Simulation summary

r2SCAN predicts that Sc3HfCo4 [No. 47] ((001) in-plane biaxial strain of +0.75%) has a near-Fermi-level density of states (DOS, window half-width ≈ 0.2 eV) of 0.344 states/eV per atom, a spin polarization near the Fermi level of 41.26 % and a maximum local spin moment of 1.057 μ_B.
PBEsol gives Cu4Zn3 [No. 71] (at p = 2.5 GPa) a near-Fermi-level density of states (DOS, window half-width ≈ 0.2 eV) of 0.264 states/eV per atom.